Ti$_{5}$Ge$_{2}$Sb$_{2}$ (space group Cmce)
functional: r²SCAN
formation energy per atom: -0.67 eV/atom

Ta$_{5}$TiC$_{6}$ (space group C2/m)
functional: r²SCAN
formation energy per atom: -0.77 eV/atom